Simulation summary

PtSi2Zr (space group P21/m), Si_i^{0} defect, 32-atom cell, from the pure elements by vdW-DF2 (remark: doubtful: it includes the strain energy of another functional's geometry) => formation energy 4.89 eV